First-principles data

rev-vdW-DF2//r2SCAN+rVV10 run on bare (110) face of tungsten, tetrakis(dimethylamido)hafnium adsorbed on a full inhibitor layer of acetic acid (bound by AcOH → C2H3O2* + ½ H2; 7.4 per nm²), less one molecule per cell,, 1.48 nm² of surface per supercell (remark: not checked against measurements) finished: molecular adsorption energy (negative if bound) = -0.44 eV
RPBE//r2SCAN+rVV10 run on bare Mo(110), pinacolborane adsorbed, 1.12 nm² cell (remark: not checked against measurements) finished: molecular adsorption energy (negative if bound) = -0.33 eV
r2SCAN+rVV10 run on TiN (100), bare, HfCl4 adsorbed on a full inhibitor layer of 3-hexyne (bound by hexyne → C6H9* + ½ H2; 2.8 per nm²), less one molecule per cell,, 1.78 nm² of surface per supercell (remark: not checked against measurements; its electronic state is in doubt) finished: molecular adsorption energy (negative if bound) = -2.06 eV
r2SCAN+rVV10 run on bare (111) face of copper, bis(ethylcyclopentadienyl)ruthenium adsorbed on a full inhibitor layer of hexafluoroacetylacetone (enol) (bound by Hhfac → C5HO2F6* + ½ H2; 2.7 per nm²), less one molecule per cell,, 1.48 nm² of surface per supercell (remark: not checked against measurements; the inhibitors move aside, over an unknown barrier) finished: molecular adsorption energy (negative if bound) = -1.43 eV
r2SCAN+rVV10 run on bare (0001) face of ruthenium, HfCl4 adsorbed on a full inhibitor layer of benzotriazole (bound by benzotriazole → C6H5N3*; 1.9 per nm²), less one molecule per cell,, 1.57 nm² of surface per supercell (remark: not checked against measurements) finished: molecular adsorption energy (negative if bound) = -3.10 eV
rev-vdW-DF2//r2SCAN+rVV10 run on methyl-functionalized amorphous SiO2 (model of SiOCH) with 2.8 Si-CH3/nm² and 1.4 OH/nm², SnCl4 adsorbed, 1.45 nm² of surface per supercell (remark: not checked against measurements; one patch of a glass that a learned potential made; the slab may have a lower form) finished: molecular adsorption energy (negative if bound) = -0.44 eV
rev-vdW-DF2//r2SCAN+rVV10 run on amorphous Al2O3 with 7.2 OH per 100 Å² of surface, bis(ethylcyclopentadienyl)ruthenium adsorbed on a full inhibitor layer of aniline (bound by aniline + OH* → C6H6N* + H2O; 4.5 per nm²), 1.11 nm² of surface per supercell (remark: not checked against measurements; one patch of a glass that a learned potential made; the slab has a lower form) finished: molecular adsorption energy (negative if bound) = -0.60 eV
rev-vdW-DF2//r2SCAN+rVV10 run on amorphous Ta2O5 with 4.7 OH per nm², bis(ethylbenzene)molybdenum adsorbed, 1.27 nm² cell (remark: not checked against measurements; crowded by its periodic images; one patch of a glass that a learned potential made; the slab has a lower form) finished: molecular adsorption energy (negative if bound) = -1.18 eV
r2SCAN+rVV10 run on amorphous Si3N4, surface groups: 4.3 NH2/nm² + 4.3 NH/nm², HfCl4 adsorbed on a full inhibitor layer of HCOOH (bound by HCOOH + NH2* → CHO2* + NH3; 4.3 per nm²), 1.16 nm² of surface per supercell (remark: not checked against measurements; one patch of a glass that a learned potential made; the slab has a lower form) finished: molecular adsorption energy (negative if bound) = -1.64 eV
HSE06-D3(BJ)//r2SCAN+rVV10 run on Cl-terminated Si(100)-(2×1), one Cl per surface dimer atom, PCl3 adsorbed, 1.18 nm² of surface per supercell (remark: not checked against measurements) finished: molecular adsorption energy (negative if bound) = -0.36 eV
rev-vdW-DF2//r2SCAN+rVV10 run on hydroxylated monoclinic ZrO2 (-111) surface with a bridging OH density of 4.5 nm⁻², HfCl4 adsorbed on a full inhibitor layer of bis(dimethylamino)dimethylsilane (bound by SiMe2(NMe2)2 + H* → SiC4H12N* + C2H7N; 2.3 per nm²), 1.33 nm² of surface per supercell (remark: not checked against measurements; the reference layer relaxed to a lower form) finished: molecular adsorption energy (negative if bound) = -0.31 eV
r2SCAN+rVV10 run on amorphous HfO2 with 6.7 OH per 100 Å² of surface, tetrakis(ethylmethylamido)hafnium adsorbed on a full inhibitor layer of bis(dimethylamino)dimethylsilane (bound by SiMe2(NMe2)2 + H* → SiC4H12N* + C2H7N; 1.7 per nm²), less one molecule per cell,, 1.19 nm² of surface per supercell (remark: not checked against measurements; crowded by its periodic images; one patch of a glass that a learned potential made) finished: molecular adsorption energy (negative if bound) = -1.51 eV
HSE06-D3(BJ)//r2SCAN+rVV10 run on AlN(0001) surface terminated by NH2 on three quarters of the top Al and by NH3 on the remaining quarter, 3-hexyne adsorbed, 1.00 nm² of surface per supercell (remark: not checked against measurements; the polar slab has an unscreened field) finished: molecular adsorption energy (negative if bound) = -0.55 eV
optB88-vdW//r2SCAN+rVV10 run on bare C54-TiSi2(001), Mo(CO)6 adsorbed, 1.57 nm² cell (remark: not checked against measurements; includes a rearrangement of the surface; the adsorbed molecule has a nearly broken bond; the slab has a lower form) finished: molecular adsorption energy (negative if bound) = -2.78 eV